Simulation summary

crystal	space group	case	measured	theory	remark	net magnetization [μB per atom]
LiFeSn2O6	C2/c	(001) surface, 5.5 Å film	-	HSE06	not the ground state	0.5
cerium orthoniobate (0 0 1)	I41/a	11.2 Å slab	-	HSE06	-	0.2
Gd3Ni3Al2Ga	Amm2	-	-	WC	-	2.4
CoPtCu4 (10-10)	P-3m1	4.5 Å slab	-	optPBE-vdW	-	0.3
Mg2PbMnO6	R3	-	-	HSE06	-	0.3
potassium tetrachloridoferrate(III)	P21/c	(0 0 1) slab, 9.7 Å slab	-	HSEsol	-	0.8
TiAlIr2Co4	Pmm2	-	-	r2SCAN	-	0.7
GdRuSi (1 0 0)	P4/nmm	10.4 Å slab	-	LDA	-	2.4
CmCdO2	P4/mmm	-	-	r2SCAN	-	1.8
NiC4N2H8O4	C2/m	free-standing 2D crystal, 1 monolayer	-	optPBE-vdW	-	0.1
Fe2Co2Al	R-3m	(0001) surface, 12.4 Å film	-	r2SCAN	-	1.7
ZrTa2MoS8	Pmm2	-	-	optB86b-vdW	doubtful: a missing or small moment may come from starting with too little spin, or none	0.0
Ag2FeCuAs2O8	P-4	-	-	HSE06	doubtful: it relaxed to a cell whose proportions differ from the given one's by over 8%	0.4
DyCuAl	P-62m	-	saturation moment per atom = 2.89 μB (Fe2P type, printed per rare-earth atom)	PBEsol	-	1.6
LaFe2Si	R-3m	(11-20) surface, 6.1 Å film	-	optPBE-vdW	-	0.9
nickel phosphorus triselenide	R-3	free-standing 2D crystal, 2 layers thick	-	optB88-vdW	not the ground state	0.3